Crystal	Space group	Theory	Remark	Bulk modulus B [GPa]
orthorhombic HfPSe	Immm	PBEsol	-	123
tetragonal LuNiSiN	P4/nmm	SevenNet-l3i5 (machine-learned potential)	-	157
cubic palladium silicide	Fm3̄m	MACE-MPA-0 (machine-learned potential)	-	137
AuSnBi	F-43m	PBEsol	-	76
triclinic Lu₃CuO₆	P1̄	MACE-MPA-0 (machine-learned potential)	-	156
tetragonal V₄CrNi	P4/mmm	PBEsol	-	219
YPtGe	P63mc	HSE06	doubtful	114
Sc2CSb	P63/mmc	HSE06	-	109
SrPdH4	Immm	LDA	-	45
monoclinic Zn₄TeSe₃	Cm	MACE-MPA-0 (machine-learned potential)	doubtful: this method may have relaxed the cell to another structure than the given one	17
HfZrSnS6	Cm	rVV10	-	36
trigonal Ga₂AlP₂As	P3̄m1	HSE06	-	98